Simulation summary

LiAsZr2O6 (P4/mmm) by mBJ (remark: doubtful) => hole mass (harmonic mean over directions) 2.141 m_e
ScLaO3 (P3m1), at 2 GPa by PBE => hole mass (harmonic mean over directions) 1.974 m_e
B2NP (R3m) by GFN1-xTB (tight binding) => hole mass (harmonic mean over directions) 0.321 m_e, shear modulus (Hill average) 170.8 GPa, Young's modulus (Hill average) 404.6 GPa, elastic constant C11 412.3 GPa, elastic constant C12 83.89 GPa
Sn3N4 (P31c) by PBEsol (remark: doubtful: the gap is so narrow that the bands may be inverted) => hole mass (harmonic mean over directions) 1.489 m_e
MgZnSe2 (Cm), -2.4% uniaxial strain along [001] by PBE => hole mass (harmonic mean over directions) 0.411 m_e, energy relative to the unstrained cell 2.538 meV/atom, uniaxial stress, positive in tension -1.229 GPa
SnGe2SiO8 (P3m1) by r2SCAN => hole mass (harmonic mean over directions) 2.696 m_e
Si5Ge7P16 (P1) by revPBE => hole mass (harmonic mean over directions) 0.742 m_e
Ti2SrBaO6 (Fm-3m), +1.5% uniaxial strain along [111], other dimensions held by PBEsol (remark: doubtful) => hole mass (harmonic mean over directions) 1.143 m_e
B2 KI by PBE => hole mass (harmonic mean over directions) 0.889 m_e
ZnCdCaSe3 (P3m1) by AM05 => hole mass (harmonic mean over directions) 0.496 m_e
InAl2P2As (P3m1) by PW91 => hole mass (harmonic mean over directions) 0.245 m_e
WMoS4 (C2/m), -1% biaxial strain in the (100) plane by PBE+D3(BJ) => hole mass (harmonic mean over directions) 0.736 m_e, energy relative to the unstrained cell 3.447 meV/atom, mean in-plane stress, positive in tension -3.036 GPa
AlIn3O6 (Cm), on the lattice of AlGa3O6 by PBEsol => hole mass (harmonic mean over directions) 1.482 m_e
Sn3TeSe3S2 (R3) by PBE => hole mass (harmonic mean over directions) 0.608 m_e
InSc6N7 (Immm) by AM05 => hole mass (harmonic mean over directions) 0.384 m_e
SrHfO3 (P4mm) by AM05 (remark: doubtful) => hole mass (harmonic mean over directions) 1.322 m_e
Sn2MgCdO6 (R3), -2.4% biaxial strain in the (11-20) plane by r2SCAN+D3(BJ) => hole mass (harmonic mean over directions) 2.123 m_e
Pb2F2ClBr (P4mm), +3% uniaxial strain along [100] by r2SCAN (remark: doubtful) => hole mass (harmonic mean over directions) 1.259 m_e
Al2Sc2YN5 (R-3m) by PBE => hole mass (harmonic mean over directions) 0.437 m_e
AgCu3Br4 (P-43m) by SCAN => hole mass (harmonic mean over directions) 0.636 m_e
Ge3Si3N8 (Pm), -1% uniaxial strain along [001] by rev-vdW-DF2 => hole mass (harmonic mean over directions) 1.240 m_e
Al3P2As (P3m1), +2.4% biaxial strain in the (0001) plane by SCAN => hole mass (harmonic mean over directions) 0.329 m_e, energy relative to the unstrained cell 14.09 meV/atom, mean in-plane stress, positive in tension 4.317 GPa
InY2N3 (P-3m1) by mBJ (remark: doubtful) => hole mass (harmonic mean over directions) 0.534 m_e
TaScSr2O6 (P4/mmm), +3.6% shear strain between [110] and [001] by PBE (remark: doubtful) => hole mass (harmonic mean over directions) 1.498 m_e